Calculated properties

We ran rev-vdW-DF2//r2SCAN+rVV10 on the reaction N-H* + Ru(EtCp)2 → N-Ru(EtCp)* + EtCpH (Ru(EtCp)2 = bis(ethylcyclopentadienyl)ruthenium) at a full inhibitor layer of acetic acid (bound by AcOH + NH2* → C2H3O2* + NH3; 4.3 per nm²) on amorphous Si3N4 with surface densities of 4.3 NH2 and 4.3 NH per nm² (1.16 nm² cell) (remark: not checked against measurements; a spectator ligand has slipped on or left its metal; its edge-sharing tetrahedra may be unusually reactive; one patch of a glass that a learned potential made; the slab has a lower form) and found that its transition-state energy (relative to the separated reactants) is 2.29 eV, its activation barrier (from the adsorbed state) is 2.97 eV and its shift of the transition-state energy by the inhibitor (inhibited less uninhibited surface, each at its best site) is 0.67 eV.

When the reaction [C4H12NSi]* + Ru(chd)(CO)3 → [C4H12NSi]Ru(chd)(CO)2* + CO (Ru(chd)(CO)3 = tricarbonyl(1,3-cyclohexadiene)ruthenium) at a full inhibitor layer of bis(dimethylamino)dimethylsilane (bound by SiMe2(NMe2)2 + H* → SiC4H12N* + C2H7N; 2.1 per nm²) on a-SiO2 (4.1 OH/nm²) (1.45 nm² cell) is calculated with optB88-vdW//r2SCAN+rVV10 (remark: not checked against measurements; an unconfirmed saddle; one patch of a glass that a learned potential made; the slab has a lower form), the transition-state energy (relative to the separated reactants) is 1.02 eV and the activation barrier (from the adsorbed state) is 2.01 eV.

When the reaction [CH3O3S]* + Hf(NMe2)4 → NMe2* + [CH3O3S]Hf(NMe2)3* (Hf(NMe2)4 = tetrakis(dimethylamido)hafnium) at a full inhibitor layer of methanesulfonic acid (bound by MeSO3H → CH3SO3* + ½ H2; 5.7 per nm²) on bare Ru(0001) slab (1.57 nm² cell) is calculated with r2SCAN+rVV10 (remark: not checked against measurements; a surface atom is drawn up, over an unknown barrier; from a constrained structure, not a true saddle; includes a rearrangement of the surface), the transition-state energy (relative to the separated reactants) is 4.77 eV and the activation barrier (from the adsorbed state) is 5.48 eV.